HSEsol predicts that a P-on-Ge substitution (PGe) (site 1 of 5) in C2Ge5Si6Sn [P1, #1] (1/10 substitution) has a density of states N(E) averaged over approximately E_F ± 0.4 eV of 0.111 states/eV per atom. DFT (PBEsol) gives Au20Cu14Pt [R3, #146] a density of states N(E) averaged over approximately E_F ± 0.4 eV of 0.311 states/eV per atom. optPBE-vdW predicts that Sn4Ge11Si [P3m1] has a density of states N(E) averaged over approximately E_F ± 0.4 eV of 0.154 states/eV per atom. hybrid DFT (HSE06) predicts that a Cd-on-Zn substitution (CdZn) (site 2 of 3) in Au3Ba2SnZn4 [C222, #21] (1/12 substitution) has a density of states N(E) averaged over approximately E_F ± 0.4 eV of 0.422 states/eV per atom. hybrid DFT (HSE06) gives a neutral Mg vacancy (next to 4 In and 4 Mg) in Ca3Mg3In8 [C2/m] (28-atom cell) a density of states N(E) averaged over approximately E_F ± 0.4 eV of 0.307 states/eV per atom. DFT (PBEsol) predicts that a neutral Fe vacancy (6-fold site) in Ce4Fe3B6 [R-3m] (52-atom cell) has a density of states N(E) averaged over approximately E_F ± 0.4 eV of 1.212 states/eV per atom, a spin polarisation near the Fermi level of -2.56 %, a net magnetic moment of the simulation cell (spin only) of 7.113 μB and a maximum spin magnetic moment on a single atom of 2.483 μB. DFT (r2SCAN) predicts that N substituting for C in Ca2NiAgC [P4/mmm] (1 in 6) has a density of states N(E) averaged over approximately E_F ± 0.4 eV of 0.380 states/eV per atom. optB88-vdW predicts that Ca3Pt8In [Cm] has a density of states N(E) averaged over approximately E_F ± 0.4 eV of 0.460 states/eV per atom. DFT (PBEsol) gives a neutral P-site vacancy (VP) in CaPPt3 [I4mm, #107] (25-atom supercell) a density of states N(E) averaged over approximately E_F ± 0.4 eV of 0.380 states/eV per atom. DFT (PBEsol) gives Hf substituting for Ti in TiPt5P [P4/mmm] (1 in 4) a density of states N(E) averaged over approximately E_F ± 0.4 eV of 0.566 states/eV per atom. vdW-DF2 gives P substituting for As in BaInAs [Pnma] (12.5% P) a density of states N(E) averaged over approximately E_F ± 0.4 eV of 0.185 states/eV per atom. DFT (r2SCAN) predicts that a Ge-on-As substitution (GeAs) in AsHfPTi [P-3m1, #164] (1/8 substitution) has a density of states N(E) averaged over approximately E_F ± 0.4 eV of 0.352 states/eV per atom.